DFT results

We ran r2SCAN+rVV10 on K4CuAgSb2 (space group C2/m) and found that its energy above hull is 16 meV/atom, its cohesive energy is 2.51 eV/atom, its density is 3.65 g/cm³ and its formation energy with spin-orbit coupling is -0.434 eV/atom. We ran DFT-r2SCAN on La4AuN2 (space group Cmcm) and found that its nearest neighbours (La–N) is 2.49 Å and its nearest neighbours (La–Au) is 2.99 Å. When NiGe(BO3)2 (space group R-3) is calculated with r2SCAN+U, the mean spins with what they induce (Ni) is 2 μB. When LaMgSb3 (space group Pbcm) is calculated with r2SCAN+rVV10, the nearest neighbours (Sb–Sb) is 2.89 Å, the nearest neighbours (Mg–Sb) is 2.92 Å and the nearest neighbours (La–Sb) is 3.21 Å. When Sc6PTe3S2 (space group C2/m) is calculated with DFT-r2SCAN, the interband ε2 (3 eV) is 5.9 and the interband ε2 (5 eV) is 7.9. When orthorhombic langbeinite-type K2Cd2(SO4)3 is calculated with r2SCAN + spin-orbit coupling, the valence spin splitting is 0.00 meV and the conduction spin splitting is 0.00 meV. We ran DFT-r2SCAN on Ca8Rh2Cu (space group Cm) and found that its nearest neighbours (Ca–Rh) is 2.85 Å and its nearest neighbours (Ca–Cu) is 3.07 Å. We ran DFT-r2SCAN on epsilon-niobium(III) nitride and found that its resistivity times mean free path along worst axis is 36.2 ×10⁻¹⁶ Ω m². We ran r2SCAN+rVV10 on Th3BSe2 (space group C2/m) and found that its interband ε2 (0.5 eV) is 59, its interband ε2 (0.75 eV) is 46, its interband ε2 (1 eV) is 29, its interband ε2 (1.25 eV) is 13, its interband ε2 (1.5 eV) is 8.0 and its interband ε2 (2 eV) is 8.1. When CsLiIn2Cl8 (space group R-3) is calculated with r2SCAN+rVV10, the distance to the next valence band is 0.00 eV. When BiIr4S8 (space group C2/m) is calculated with DFT-r2SCAN, the plasma frequency is 1.74 eV, the rms Fermi velocity is 7.68 ×10⁵ m/s, the resistivity times mean free path is 126 ×10⁻¹⁶ Ω m², the lowest plasma frequency is 0.16 eV, the highest plasma frequency is 2.94 eV and the resistivity times mean free path along best axis is 44.0 ×10⁻¹⁶ Ω m². We ran DFT-r2SCAN on Hf2CoP (space group P21/m) and found that its states at the Fermi level per eV per atom of its element (Hf 5d) is 0.62, its states at the Fermi level per eV per atom of its element (Co 3d) is 0.74 and its states at the Fermi level per eV per atom of its element (P 3p) is 0.15. We ran r2SCAN+rVV10 on ScSAt (space group Pmmn) and found that its quadrupole coupling size (S) is 1.01 MHz, its highest NQR line (S) is 0.536 MHz, its field gradient Vzz (At) is -33.8 ×10²¹ V/m² and its field gradient's asymmetry (At) is 0.10. When La2Pt4GeSi3 (space group P-4m2) is calculated with DFT-r2SCAN, the unscreened plasma energy of free electrons is 4.54 eV, the least unscreened plasma energy over polarisations is 2.14 eV, the lowest plasmon is 15.87 eV, the plasmonic quality −ε1/ε2 at 633 nm is 0.24, the sunlight absorbed by an opaque piece is 43 % and the daylight through a 10 nm film is 39 %. We ran r2SCAN+rVV10 on NiS2F2 (space group P-1) and found that its shear modulus is 22.5 GPa, its Young's modulus is 57.6 GPa, its Poisson ratio is 0.28, its density is 3.64 g/cm³, its hydrostatic bulk modulus is 36.3 GPa and its universal anisotropy index is 4.8. When Hf4BSe5 (space group C2/m) is calculated with DFT-r2SCAN, the colour CIELAB (L*) is 68, the colour CIELAB (a*) is -1, the colour CIELAB (b*) is 1 and the colour CIELAB (C*) is 2. When YHf4Rh5 (space group P4/mmm) is calculated with DFT-r2SCAN, the bulk modulus is 159 GPa. When ZrTeS (space group R3m) is calculated with r2SCAN+rVV10, the interband ε2 (3 eV) is 5.2 and the interband ε2 (5 eV) is 8.3. When Zn3BeSe4 (space group I-42m) is calculated with DFT-r2SCAN, the bulk over shear modulus is 1.95, the longitudinal sound speed is 4.76 km/s, the transverse sound speed is 2.63 km/s, the mean sound speed is 2.93 km/s, the Debye temperature is 315 K and the minimum lattice thermal conductivity is 0.73 W/(m K). We ran DFT-HSE06 on Tl2CeS2Br2 (space group I4/mmm) and found that its computed band gap is 1.64 eV. When MgHf3In4 (space group Pmna) is calculated with DFT-r2SCAN, the colour CIELAB (L*) is 79, the colour CIELAB (a*) is 0.00, the colour CIELAB (b*) is 1 and the colour CIELAB (C*) is 1. When Ba3Ga2N4 (space group C2/c) is calculated with r2SCAN shifted to the HSE06 gap, the computed onset above band gap is 0.25 eV, the onset of direct absorption at 10 per μm is 2.93 eV, the direct absorption at 589 nm is 0.00 per μm and the efficiency of an ideal solar cell 0.5 μm thick by direct absorption is 8.6 %. When TlAgMnCl4 (space group P21/m) is calculated with r2SCAN+U+rVV10 shifted to the HSE06 gap, the refractive index at 589 nm (along b) is 1.93, the refractive index at 589 nm (nearly perpendicular to the bc plane) is 1.95 and the refractive index at 589 nm (at 9° from c) is 2.02. When Pd5AuP (space group P4/mmm) is calculated with DFT-r2SCAN, the field gradient Vzz (P) is 0.55 ×10²¹ V/m² and the field gradient's asymmetry (P) is 0.00.